First-principles data

At the RPBE//rev-vdW-DF2 level, SiH3N(CH3)2 adsorbed on Ru/Si-terminated CsCl-type RuSi(110) precovered with 4.1 N(CH3)2 per nm² (0.97 nm² cell) (remark: the same calculation in rev-vdW-DF2 missed its lab check on clean surfaces; the surface itself rearranges; the layer rearranges into a higher form than its reference, and a lower one may exist; a pose with a barely broken bond is lower; an adsorbed state may be short-lived) shows a chemisorption or physisorption energy (negative if bound) of 0.83 eV.

At the HSE06-D3(BJ)//r2SCAN+rVV10 level, the reaction N-Zr(C5H5)(NMe2)2* + NH3 + NH3 → N-Zr(C5H5)(NH2)(NMe2)* + HNMe2 + NH3 (co-reactant's ligand exchange; following N-H* + ZrCp(NMe2)3 → N-Zr(C5H5)(NMe2)2* + HNMe2; the grafted Zr is bonded to one NH of the surface) on (0001) surface of β-Si3N4 covered with NH2 (6.0 nm⁻²) and NH (6.0 nm⁻²) (1.50 nm² cell) (remark: r2SCAN+rVV10 missed its lab check on barriers) shows an activation energy Ea measured from the adsorbed state of 0.76 eV, a transition-state energy relative to the separated reactants of 0.18 eV, an activation barrier for the reverse reaction, starting from the adsorbed products of 0.48 eV and an overall energy barrier including desorption (largest rise from any state to a subsequent one) of 0.79 eV.

At the rev-vdW-DF2//r2SCAN+rVV10 level, the reaction N2H4(g) + Cl* → N2H3* + HCl(g) (exchange with a surface group; the molecule's H atom bonds to the surface group's Cl atom, and the rest of the molecule stays on the surface) at a surface Ga atom on otherwise adsorbate-free GaN(10-10) surface (a neighbouring N bears H, 1.32 nm² cell) (remark: not checked against measurements) shows a pre-reaction adsorption energy, negative when bound of -2.18 eV and a reaction energy ΔE, separated reactants → separated products of 0.38 eV.

According to rev-vdW-DF2, the band of the antisymmetric C-H stretch of CH3 bonded to Al (4 modes per cell) at the reacting site before the step O-H* + O-AlMe2* → (O)2AlMe* + CH4 (earlier: AlMe3 monomer binds at O-H and loses Me as CH4) on amorphous InGaZnO4 with 6.9 OH per nm² (1.2 nm² cell) (remark: not checked against measurements; one small patch, and a learned potential made the glass) has an IR intensity per cell with the field normal to the surface of 21 km/mol.

At the PBE0-D3(BJ)/SMD//B3LYP-D4 with 12 explicit outer waters level, the aqueous equilibrium [NbO(OH)3(H2O)2] + C2H4O2 ⇌ [NbO(C2H3O2)(OH)2(H2O)2] + H2O (ligand, in any protonation state: acetate) (remark: not checked against measurements, and ωB97M-V/SMD's mean absolute error on binding constants is 2.5 log units) shows a log K at 25 °C of 2.8.

At the HISS level, a defect pair of a missing Si atom and a P-on-Si substitution in low quartz (SiO2) (net spin 0 μB at charge -1 and 1 μB at charge -2) (remark: one charge is never the lowest (negative U); this method missed its lab check) shows a (-/2-) thermodynamic transition level above the valence band edge of 6.07 eV and a (-/2-) thermodynamic transition level below the conduction band edge of 2.90 eV.

At the r2SCAN+rVV10 on r2SCAN geometries level, one impact of a neutral 50 eV Ar atom on Si(100)-(2×1), with one F on each dimer atom (incident along the normal, aimed at a point 0.1 Å from the highest Si atom, on a line that passes 0.59 Å from F 1.5 Å above the top and 0.10 Å from Si at the top, slab at 0 K, at the moment of the greatest force on the projectile) (remark: not checked against measurements; one trajectory, not a mean) shows a potential energy referenced to the undisturbed surface and a distant projectile of 15.65 eV.

According to r2SCAN+rVV10, Gd-substituted Pbca Hf0.5Zr0.5O2 (antipolar orthorhombic), Gd/(all cations) = 12.5%, compensating O vacancy site fraction = 3.12% (clamped to the polar phase's (001) plane at +2% biaxial strain, in its own lowest orientation, one quasi-random Hf14Zr14Gd4O62 cell) has an effective coordination number around Gd of 6.7, an average bond distance of Gd to its bonded neighbors of 2.329 Å, an effective coordination number around Hf of 6.6, an average bond distance of Hf to its bonded neighbors of 2.136 Å, an effective coordination number around Zr of 6.5 and an average bond distance of Zr to its bonded neighbors of 2.153 Å.

According to transition-state theory on HSE06-D3(BJ)//r2SCAN+rVV10, the reaction Ge2H6(g) → Ge2H5* + H* (dissociative adsorption; Ge2H5 goes to the Ge adatom and H to the Ge rest atom) at an adatom and the nearest rest atom (bare Ge and bare Ge) on clean Ge(111)-(2×2) adatom reconstruction (1.66 nm² cell) (remark: r2SCAN+rVV10 missed its lab check on barriers; a lower path may exist) has a log10 of the rate in s⁻¹ per unoccupied site for gas-phase reactant at 1 Torr crossing the barrier at 300 °C of -2.1, a log10 of the rate in s⁻¹ per unoccupied site for gas-phase reactant at 1 Torr crossing the barrier at 400 °C of -1.5, a log10 of the rate in s⁻¹ per unoccupied site for gas-phase reactant at 1 Torr crossing the barrier at 500 °C of -1.0, a log k (base 10, s⁻¹) referenced to the adsorbed state, T = 300 °C of 3.7, a log k (base 10, s⁻¹) referenced to the adsorbed state, T = 400 °C of 5.0 and a log k (base 10, s⁻¹) referenced to the adsorbed state, T = 500 °C of 5.9.

At the RPBE//rev-vdW-DF2 level, Si2Cl6* → SiCl2SiCl3* + Cl* on Ni/Si-terminated NiSi(111) with 1.9 Me-amd per nm² (1.54 nm² cell, Me-amd: N,N'-dimethylacetamidinate) (remark: the search may have missed a lower arrangement of the layer; the clean surface's cell may differ in width) shows a transition-state destabilization relative to the clean surface, both energies referenced to the gas (positive = less stable) of 0.22 eV.

At the HSE06 level, a defect pair of a C-on-O substitution and a C-on-O substitution in β-Ga2O3 (space group C2/m, #12) (charge +1, spin 1/2, on the O site with 3 Ga at a mean 1.91 Å and the O site with 3 Ga at a mean 1.91 Å, about Ci symmetry, nucleus: O with 4 Ga at 1.87 to 2.05 Å, 2.8 Å from the atom with the most spin, mean of 2 alike) shows an a_iso(¹⁷O) of 0.33 MHz, an axial component of the ¹⁷O hyperfine tensor, (A∥ − A_iso)/2 of -5.30 MHz, an eQV_zz/h at the ¹⁷O nucleus of -1.76 MHz, a ηQ of 0.88, a spin density integrated over the atom's Voronoi cell of 0.029 electrons and a p-orbital spin population in the atom's PAW sphere of 0.023 electrons.

At the r2SCAN+rVV10//rev-vdW-DF2 level, SiH3SiH2* on O-precovered Ru(10-15), 8.9 O nm⁻² (1.35 nm² cell) (remark: the same calculation in rev-vdW-DF2 missed its lab check on clean surfaces; the layer rearranges into a higher form than its reference, and a lower one may exist; an adsorbate has partly split; an adsorbed state may be short-lived; the search may have missed a lower arrangement of the layer) shows a ΔE_form (ref. SiH4(g) and H2(g)) of -2.42 eV and a ΔE_ads relative to the clean surface (positive = weaker adsorption) of 2.23 eV.

At the ωB97X-D3(BJ) level, the TS of the protolysis Mo(OH)2Cl2(g) + H2O(g) → Mo(OH)3Cl(g) + HCl(g) (triplet path) shows a bond-forming H···Cl distance of 1.46 Å and a MBO(H···Cl) for the bond being formed of 0.63.

According to HISS, an interfacial O-vacancy–NH complex at the Al2O3/Si(001) heterojunction (0.2 Å into the amorphous Al2O3 from interface 1, the upper (001) face of Si against Al2O3) (remark: one site in one model; one charge is only metastable; the passivant doesn't stay bonded at the defect; its rebonding leaves an atom further out short of a bond; the same calculation in HSE06 missed its lab check) has an energy of the 0/-1 charge transition level above the valence-band maximum of silicon of 1.99 eV, an energy of the 0/-2 charge transition level above the valence-band maximum of silicon of 1.87 eV and an energy of the -1/-2 charge transition level above the valence-band maximum of silicon of 1.75 eV.

According to r2SCAN on HSE06 geometries, a defect pair of an O self-interstitial and a Zr-on-Hf substitution in ferroelectric orthorhombic HfO2 (charge -1, spin 1/2, about C1 symmetry, nucleus: Hf with 7 O at 2.05 to 2.22 Å, 2.07 Å from the atom with the most spin) (remark: this charge is never the stable one; the electron may be partly the host's own; the isotropic part lacks core polarization) has an isotropic hyperfine coupling constant of ¹⁷⁷Hf of -11.5 MHz and a dipolar ¹⁷⁷Hf hyperfine coupling constant T (A∥ = a_iso + 2T) of -0.44 MHz.

At the PBEsol level, Zn-Ge co-doped wurtzite GaN with 12.5% Zn and 12.5% Ge on the cation sites (stress-free, one quasi-random Ga36Zn6Ge6N48 cell, single domain) (remark: not checked against measurements) shows an e33 of 0.69 C/m², an e31 of -0.42 C/m², an e15 of -0.28 C/m² and an e31,eff of a substrate-clamped thin film of -0.60 C/m².

At the r2SCAN+rVV10 level, cation-codoped polar orthorhombic ZrO2 containing Y (6.25% of cation sites) and V (6.25% of cation sites) (stress-free, one quasi-random Zr28Y2V2O64 cell, single domain, axis 1 the long one and 3 along the polarization as counted from fluorite) (remark: not checked against measurements; uncertain, as one strain is very soft) shows a d31 piezoelectric coefficient of -2.5 pm/V, a d32 piezoelectric coefficient of -13.2 pm/V, a d15 piezoelectric coefficient of -15.5 pm/V and a d24 piezoelectric coefficient of 17.8 pm/V.

At the LAK on r2SCAN geometries level, an O atom (bonded to 4 Zn; 3.15 Å from the defect) at an O vacancy (charge +2; the missing O was bonded to 1 Ga and 2 Zn; nearest metals Zn at 2.2 Å, Zn at 2.3 Å, Ga at 2.7 Å, Ga at 3.1 Å and Zn at 3.3 Å) in non-crystalline Ga-Zn oxide of metal composition Ga:Zn = 1:5 (remark: such values missed their lab check; a learned potential made the glass; includes a lasting rearrangement of the glass) shows a C_Q(¹⁷O) of -2.00 MHz.

According to HSE06, I on S's site in wurtzite CdS (space group P63mc) (remark: this method missed its lab check) has a maximum stable charge state, q_max of 1 e and a lowest value of q among the stable charge states of 0.00 e.

According to CCSD(T)//ωB97X-D3(BJ), the gas-phase dissociative ionization e⁻ + Sn(iPr)(NMe2) → Sn(iPr)⁺ + NMe2 + 2 e⁻ (remark: not checked against measurements) has a thermochemical threshold at 0 K of 9.45 eV.

At the RPBE//rev-vdW-DF2 level, the reaction CF3C(O)2CHC(CF3)O* → hfac* + O* on Rh(100) (hfac: hexafluoroacetylacetonate) (remark: not checked against measurements) shows a reaction energy with each species adsorbed separately of -0.69 eV.

According to DD-PBE0 on HSE06 geometries, a defect pair of a Sc-on-Hf substitution and a N-on-O substitution in ZrHfO4 (space group Pc, #7) (polar orthorhombic phase, Hf and Zr in alternate (001) planes, charge +1, spin 1/2, on the O site with 2 Hf and 1 Zr at a mean 2.11 Å, about C1 symmetry, nucleus: Zr with 7 O at 2.04 to 2.44 Å, 3.25 Å from the atom with the most spin) (remark: the isotropic part is numerically unsure by about 3 MHz; the isotropic part lacks core polarization) has an isotropic component of the ⁹¹Zr hyperfine tensor of -13.4 MHz.

At the HSE06 level, a defect pair of a missing N atom and a Zr-on-Al substitution in AlN (charge -1, spin 1/2, about Cs symmetry, nucleus: Zr with 4 N at 2.12 to 2.86 Å, part of the defect and with the most spin) (remark: hardly checked against measurements for such a metal; much of the isotropic part may be the PAW potential's error; the isotropic part is numerically unsure by about 3 MHz; the orbital term is left out, and may be large; the isotropic part lacks core polarization) shows a zirconium-91 principal hyperfine coupling (smallest in magnitude) of 7.25 MHz, a ⁹¹Zr principal hyperfine coupling constant of intermediate magnitude of 29.2 MHz and a largest-magnitude principal value of the ⁹¹Zr hyperfine tensor of -72.9 MHz.

At the r2SCAN on r2SCAN+rVV10 geometries level, a surface Zr atom (bonded to 5 O, and to Cl of the adsorbate; 0.8 Å below the adsorbate-free surface's top heavy atom) beside the adsorbed product of the step TiCl3* → TiCl2* + Cl* (earlier: TiCl4 dissociates at its bond to Cl) on pristine monoclinic ZrO2(-111) (coverage 0.75 per nm²) (remark: the product may have lower forms) shows a Bader charge on Zr in the ground state of 2.60 e and a final-state Bader charge of Zr, including the core-hole charge of 2.65 e.

According to HSE06+D3(BJ)//r2SCAN+rVV10, Zn₁ on hydroxylated α-Al2O3(0001) (15.3 bridging OH nm⁻²) (unreacted with the surface) (remark: the same calculation in r2SCAN+rVV10 missed its lab check) has an Eb = E_slab + E_atom − E_slab+atom of 0.36 eV.

According to CCSD(T)//ωB97X-D3(BJ), the gas-phase dissociation BMe3(OMe2) → BMe3 + Me2O (remark: not checked against measurements) has a bond dissociation energy at 0 K of 0.23 eV.

At the RPBE//rev-vdW-DF2 level, the reaction Al(C2H5)2(Cp)* → Al(C2H5)2* + (Cp)* on Al/Cu-terminated θ-CuAl2(101) shows an activation barrier relative to the adsorbed reactant of 0.28 eV and an ETS relative to the gas-phase reactant of 0.34 eV.

According to r2SCAN with HSE06 band edges, Pd at an interstitial site in zincblende ZnS (space group F-43m, #216) (remark: a lower state may be missing) has a zero-phonon energy for electron capture at a centre of charge +1 of 2.45 eV, a relaxation energy E_rel (electron capture, initial charge +1) of 0.84 eV and an emission linewidth at 300 K for electron capture by the +1 charge state of 0.50 eV.

At the RPBE//rev-vdW-DF2 level, the reaction Ir(EtCp)(CO)2* → Ir(CO)2* + (EtCp)* on Ir(111) precovered with 1.9 (EtCp) per nm² (1.61 nm² cell) (remark: an adsorbate's ring lies on the surface, and has nearly left its metal; the barrier may be too high, as the path starts above the reactants' lowest state; the reactant is unbound in this method, so this means little) shows an activation barrier relative to the adsorbed reactant of 0.81 eV.

At the LAK on r2SCAN geometries level, an O vacancy holding one H (charge 0; as H on metal; the missing O was bonded to 2 Ga and 2 Zn; nearest metals Ga at 1.8 Å, Zn at 1.8 Å, Zn at 2.5 Å, Ga at 2.6 Å and Zn at 3.3 Å) in amorphous In-Ga-Zn oxide (In:Ga:Zn = 1:1:4) (remark: not checked against measurements; a learned potential made the glass; it may ionize in a larger cell; this form is never the stable one in HSE06) shows a standard deviation σ of the entire In, Ga and H hyperfine pattern in ESR of 60.8 mT, a standard deviation of the full EPR spectrum due to In, Ga and H hyperfine splittings excluding the largest-contributing nucleus of 8.7 mT and a spin participation ratio (as a fraction of a cell of about 160 atoms) of 0.049.

At the DD-r2SCAN level, a defect pair of O at an interstitial site and a missing Si atom in 4H-SiC (on the hexagonal site of Si, net spin 1 μB at charge +1 and 0 μB at charge 0) (remark: the same atoms are lower as another defect; the spin is unsure; may be a broken-symmetry spin state; such values missed their lab check) shows a vertical PL energy, conduction band electron captured by the defect at q = +1 of 1.63 eV, a vertical electron photoionization energy of the defect in charge state 0 of 3.26 eV, a vertical transition energy for radiative hole capture, initial charge state 0 of 0.24 eV and an optical ionization energy (vertical) for hole detrapping from charge +1 of 1.87 eV.

At the rev-vdW-DF2 level, Fe_3 cluster on the clean InP(110) surface (lowest form found, including any reaction with the surface) (remark: the same calculation in r2SCAN+rVV10 missed its lab check; an atom lies within the surface; it reacts with the surface, and a lower structure may well be missing) shows a binding energy per atom relative to isolated adatoms (positive = bound) of 0.35 eV, an E_form per atom (vs. bulk metal) of 0.79 eV and an Eb/n relative to isolated gas-phase atoms (positive = bound) of 4.24 eV.